r2SCAN+rVV10 predicts that Sr4Pd (I4/mmm) has an ω_p of 2.39 eV, a r.m.s. Fermi speed of 3.72 ×10⁵ m/s, an electrical resistivity times electron MFP of 36.1 ×10⁻¹⁶ Ω m², a smallest principal plasma frequency of 2.22 eV, a largest principal plasma frequency of 2.71 eV and a ρλ product along the best axis of 28.3 ×10⁻¹⁶ Ω m².

r²SCAN predicts that Y3Sc2In3 (Immm) has an ε_2 at 0.5 eV excluding the intraband (Drude) term of 26, an ε_2 at 0.75 eV excluding the intraband (Drude) term of 31, an ε_2 at 1 eV excluding the intraband (Drude) term of 34, an ε_2 at 1.25 eV excluding the intraband (Drude) term of 27, an ε_2 at 1.5 eV excluding the intraband (Drude) term of 25 and an ε_2 at 2 eV excluding the intraband (Drude) term of 22.

r²SCAN gives Sr2PtP2 (C2/m) a C46 of -3.0 GPa.

r²SCAN gives Y2ScAl3 (P4/mmm) a real part of the relative permittivity at 633 nm of 0.10 and an imaginary part of the dielectric constant at a wavelength of 633 nm of 30.

r2SCAN+U predicts that Fe3OF5 (Pm) has a mean atomic volume of 11.8 A^3/atom.

r²SCAN gives Li4AlRuO6 (C2) a m_h* along b of 4.1 m_e, a m_h* (14° from c) of 7.1 m_e and a hole eff. mass (14° from bc-plane normal) of 9.2 m_e.

r²SCAN gives Ru6Ga5Ge (Cmmm) an intensity reflection coefficient at 450 nm of 46 %, an intensity reflection coefficient at 550 nm of 36 %, an intensity reflection coefficient at 633 nm of 24 % and an intensity reflection coefficient at 650 nm of 24 %.

r²SCAN predicts that CsKCeF6 (P-31c) has a mean atoms-in-molecules (AIM) basin volume for Cs of 38.3 Å3, a mean atoms-in-molecules (AIM) basin volume for K of 20.2 Å3, a mean atoms-in-molecules (AIM) basin volume for Ce of 16.0 Å3 and a mean atoms-in-molecules (AIM) basin volume for F of 18.9 Å3.